Simulation summary

HISS gives the O-site F dopant in amorphous InGaZnO (In/Ga/Zn = 1/4/1) (O site originally coordinated by three Ga atoms at 1.90, 1.90 and 1.92 Å) (remark: a learned potential made the glass; not checked against measurements; one site in one model; may include the glass's own relaxation; includes a lasting rearrangement of the glass) a transition level below conduction band (+1/-1) of 0.10 eV. dielectric-dependent range-separated hybrid r2SCAN predicts that an adatom of N on free-standing monolayer h-BN (remark: the conduction band edge is a weakly bound state; such values missed their lab check) has a transition level below conduction band (+1/0) of 6.16 eV and a transition level below conduction band (0/-1) of 3.93 eV. HSE06 predicts that O interstitial in amorphous In-Ga-Zn-O (In:Ga:Zn = 2:1:3) (peroxide dumbbell when relaxed at charge 0, O–In 2.09/2.19 Å at one end, O–In 2.20 Å and O–Zn 2.24 Å at the other) (remark: a learned potential made the glass; not checked against measurements, and a related check on crystals missed; the RPA puts such levels lower in energy; one site in one model) has a transition level below conduction band (0/-2) of 0.92 eV. r²SCAN predicts that an interstitial O2 molecule in amorphous In-Ga-Zn oxide (In:Ga:Zn = 5:1:3) (cavity-adjacent position occupied in the 0 charge state by spin-triplet O2, both O atoms uncoordinated by metal) (remark: a learned potential made the glass; not checked against measurements, and a related check on crystals missed; one site in one model; includes a lasting rearrangement of the glass) has a transition level below conduction band (0/-2) of 0.04 eV and a transition level below conduction band (-1/-2) of -0.11 eV. HSE06 gives a-In-Zn-O (In:Zn = 2:1) containing an O_i defect (at a site where it rests at charge 0 as a peroxide ion, with O bonded to In at 2.21 Å, In at 2.27 Å, In at 2.27 Å, and O bonded to In at 2.09 Å, In at 2.36 Å, In at 2.64 Å) (remark: a learned potential made the glass; not checked against measurements, and a related check on crystals missed; a single hole may be bound too weakly; one site in one model) a transition level below conduction band (0/-1) of 0.35 eV, a transition level below conduction band (-1/-2) of 1.12 eV, a transition level above valence band (0/-1) of 1.63 eV and a transition level above valence band (-1/-2) of 0.86 eV. r²SCAN gives O-site N in amorphous Ga-Zn mixed oxide ([Ga]:[Zn] = 2:1) (O site originally coordinated by two Ga at 1.83 and 1.94 Å and one Zn at 2.09 Å) (remark: a learned potential made the glass; not checked against measurements, and a related check on crystals missed; a single hole may be bound too weakly; one site in one model; includes a lasting rearrangement of the glass) a transition level below conduction band (+1/0) of 1.60 eV and a transition level above valence band (+1/0) of 0.46 eV. r²SCAN gives interstitial O in amorphous In-Ga-Zn oxide (In:Ga:Zn = 10:1:1) (at a site where it rests at charge 0 as a peroxide ion, with O bonded to Zn at 2.10 Å, In at 2.28 Å, and O bonded to In at 2.18 Å, In at 2.19 Å, In at 2.37 Å) (remark: a learned potential made the glass; not checked against measurements, and a related check on crystals missed; the RPA puts such levels lower in energy; one site in one model; includes a lasting rearrangement of the glass) a transition level below conduction band (0/-2) of 0.29 eV. HSE06 (relaxed in HSE06) predicts that a-In-Ga-O (In:Ga = 2:1) containing an O_i defect (at a site where it rests at charge 0 as a peroxide ion, with O bonded to In at 2.18 Å, In at 2.23 Å, In at 2.26 Å, and O bonded to In at 2.17 Å, In at 2.43 Å, In at 2.56 Å) (remark: a learned potential made the glass; not checked against measurements, and a related check on crystals missed; the RPA puts such levels lower in energy; one site in one model) has a transition level below conduction band (0/-2) of 0.80 eV.